r2SCAN gives PbZnSeTe (space group Cc, No. 9) (in the CdZnSeTe lattice) a lowest optical-branch frequency at the BZ center (negative for an imaginary mode) of 28.03 cm^-1.
PBEsol predicts that WV2C2 (space group R-3m, No. 166) has a compression modulus of 268 GPa.
PBEsol gives Pd5Sn (space group C2) (remark: doubtful: it relaxed to a cell whose proportions differ from the given one's by over 8%; without LO-TO splitting) a maximum zone-center phonon frequency (no LO-TO splitting) of 211 cm^-1.
PBEsol predicts that Na2SrBr4 (space group C2/m, No. 12) has a static k value of 6.
LDA gives Ca2AuO2Br (space group R-3m) (-3% biaxial strain in the (0001) plane) an E_strain of 14.89 meV per atom and a mean in-plane stress (negative in compression) of -4.389 GPa.
EAM (force field) predicts that ZrTiNi6 (space group Cmmm) has a VRH shear modulus G of 47.21 GPa, a Hill-averaged Young's modulus of 127.3 GPa, a largest normal-mode wavenumber at the simulation cell's Brillouin-zone center of 341.0 cm^-1, a mixing enthalpy with respect to I4/mmm TiNi3 and I4/mmm ZrNi3 of -9.764 meV per atom, a Poisson's ratio (Hill) of 0.349 and a longitudinal sound velocity v_l (polycrystalline) of 4.987 km/s.
PBEsol gives CaMg2Ag2 (space group I4/mmm, No. 139) (remark: without LO-TO splitting) a maximum zone-center phonon frequency (no LO-TO splitting) of 279 cm^-1.
LDA predicts that CdGa4Bi4Se (space group R3m) (on the lattice of CdGa4Sb4Se) has a calculated bandgap energy of 0.0 eV.